Simulation summary

Calculations on La2CuAl7 in P4mm with r2SCAN meta-GGA yield a mass density of 4.325 g/cc, an average nearest-neighbor distance of 2.675 Å, a lattice parameter along the a axis of 4.317 Å, a c-axis lattice parameter of 10.93 Å and an avg. NN distance at the Cu site (5 neighbors) of 2.476 Å.
Calculations on Hf3TiRh4Sb4 in P-43m with HSE06 hybrid DFT yield a mass density of 10.29 g/cc, an average nearest-neighbor distance of 2.676 Å, a lattice parameter along the a axis of 6.208 Å and an avg. NN distance at the Sb site (4 neighbors) of 2.688 Å.
With HSE06 hybrid DFT, we obtain for Cd4AsPAt2 in I-4 a mass density of 5.858 g/cc, an average nearest-neighbor distance of 2.675 Å, a lattice parameter along the a axis of 6.565 Å, a c-axis lattice parameter of 12.83 Å, an average nearest-neighbor distance around P (CN = 4) of 2.489 Å and an average nearest-neighbor distance around As (CN = 4) of 2.568 Å.
Calculations on SrBaBr2 in R-3m with r2SCAN meta-GGA yield a mass density of 3.371 g/cc, an average nearest-neighbor distance of 3.157 Å, a lattice parameter along the a axis of 4.858 Å, a c-axis lattice parameter of 27.82 Å and an avg. NN distance at the Ba site (2 neighbors) of 3.285 Å.
With DFT (PBEsol), we obtain for NiNbVO6 in P1 a mass density of 4.910 g/cc, an average nearest-neighbor distance of 1.803 Å, a lattice parameter along the a axis of 3.609 Å, a unit cell dimension b of 5.027 Å, a c-axis lattice parameter of 6.474 Å and an avg. NN distance at the Ni site (4 neighbors) of 1.975 Å.
With r2SCAN meta-GGA, we obtain for Mg2ZnSn3O6 in Fmm2 a mass density of 4.739 g/cc, an average nearest-neighbor distance of 2.053 Å, a lattice parameter along the a axis of 5.379 Å, a unit cell dimension b of 16.14 Å, a c-axis lattice parameter of 9.142 Å and an average nearest-neighbor distance around Mg (CN = 4) of 2.015 Å.
Calculations on Pd2AuZn3 in P4/mmm with DFT (PBEsol) yield a mass density of 11.76 g/cc, an average nearest-neighbor distance of 2.642 Å, a lattice parameter along the a axis of 2.907 Å, a c-axis lattice parameter of 10.13 Å and an avg. NN distance at the Pd site (12 neighbors) of 2.718 Å.
Calculations on CsBeBr3 in Cmc21 with r2SCAN meta-GGA yield a mass density of 3.750 g/cc, an average nearest-neighbor distance of 2.470 Å, a lattice parameter along the a axis of 7.539 Å, a unit cell dimension b of 14.27 Å, a c-axis lattice parameter of 6.285 Å and an average nearest-neighbor distance for bromine atoms of 2.174 Å.
With r2SCAN meta-GGA, we obtain for Ti3Ta2NbCu3Ru3 in Cmm2 a mass density of 10.22 g/cc, an average nearest-neighbor distance of 2.623 Å, a lattice parameter along the a axis of 4.324 Å, a unit cell dimension b of 12.97 Å, a c-axis lattice parameter of 6.329 Å and an avg. NN distance at the Cu site (8 neighbors) of 2.679 Å.
Calculations on Hg5SSe3Te in Imm2 with r2SCAN meta-GGA yield a mass density of 7.759 g/cc, an average nearest-neighbor distance of 2.670 Å, a lattice parameter along the a axis of 4.408 Å, a unit cell dimension b of 4.408 Å, a c-axis lattice parameter of 30.83 Å and an avg. NN distance at the Hg site (4 neighbors) of 2.691 Å.
Calculations on Na2LiAgBe4Sb4 in C2/m with DFT (PBEsol) yield a mass density of 4.752 g/cc, an average nearest-neighbor distance of 2.621 Å, a lattice parameter along the a axis of 17.69 Å, a unit cell dimension b of 4.130 Å, a c-axis lattice parameter of 7.148 Å and a β (conventional cell) of 113.7 degrees.
Calculations on Ta3AsP2 in Fdd2 with r2SCAN meta-GGA yield a mass density of 11.57 g/cc, an average nearest-neighbor distance of 2.540 Å, a lattice parameter along the a axis of 4.758 Å, a unit cell dimension b of 14.27 Å, a c-axis lattice parameter of 11.50 Å and an average nearest-neighbor distance around Ta (CN = 6) of 2.560 Å.